| formula | space group | theory | result |
|---|---|---|---|
| Mo2ScAgO8 | P-3m1, no. 164 | r²SCAN | ΔE_hull 24 meV atom⁻¹; E_coh per atom 5.66 eV per atom; volumetric mass density 4.20 g/cm3 |
| Ta6MoCr | I4/mmm | r²SCAN | nearest-neighbour bond length d(Ta–Cr) 2.75 Å; nearest-neighbour bond length d(Ta–Mo) 2.75 Å; shortest Ta–Ta distance 2.85 Å |
| Ni2Y5Ge | I4/mcm, no. 140 | r²SCAN | interband part of Im ε(ω) at a photon energy of 0.5 eV 66; interband part of Im ε(ω) at a photon energy of 0.75 eV 44; interband part of Im ε(ω) at a photon energy of 1 eV 36; interband part of Im ε(ω) at a photon energy of 1.25 eV 28; interband part of Im ε(ω) at a photon energy of 1.5 eV 21; interband part of Im ε(ω) at a photon energy of 2 eV 17 |
| BiSnPd | F-43m, no. 216 | r²SCAN+rVV10 | g(E_F) 0.63 per eV per atom |
| AgYBaS3 | C2/m, no. 12 | r²SCAN+rVV10 | energy separation ΔE to the next valence band 0.49 eV |
| Zn8Au2Ag3 | R-3m, no. 166 | r²SCAN | plasma frequency ω_p 5.87 eV; Fermi-surface rms average of v_F 9.60 ×10⁵ m/s; ρ·λ 14.6 ×10⁻¹⁶ Ω m²; min. plasma freq. 5.70 eV; maximum plasma frequency 6.20 eV; figure of merit ρλ along the optimal transport axis 13.7 ×10⁻¹⁶ Ω m² |
| SnHgTl2Cl4 | C2/m, no. 12 | r²SCAN+rVV10 shifted to the HSE06 gap | static refractive index n(0) 2.35; clamped-ion dielectric permittivity ε(∞) 5.50; RI at 589 nm 2.52; long-wavelength birefringence 0.164; birefringence at 589 nm 0.225; direct absorption onset at α = 1 μm⁻¹ 2.57 eV |
| Sr2YAgCu2O7 | Ima2 | r²SCAN+U | E_f -2.00 eV per atom |